Compound	Space group	Case	Method	Remark	Result
tetragonal CdLiCsTe$_2$	I$\bar{4}$m2, #119	-	DFT-PBEsol	-	bulk modulus 20 GPa
sylvanite AgAuTe$_4$	-	neutral silver on the gold site (Ag$_{\mathrm{Au}}$), 24-atom host supercell, chemical potentials taken from the elemental phases	PET-MAD-S 1.6 (machine-learned potential)	-	formation energy 0.33 eV
tetragonal CuRbCl$_3$	I4/mmm, #139	neutral chlorine on the copper site (Cl$_{\mathrm{Cu}}$) (4-fold site), 30 atoms per supercell	DFT-PBEsol	doubtful	net spin moment of the cell 0.260 μB; largest spin moment on one atom 0.040 μB
tetragonal ZrScTe	P4/nmm, #129	(001) slab, film 7.9 angstroms in thickness	mBEEF	doubtful: it includes the strain energy of another functional's geometry	surface energy 1.07 J/m²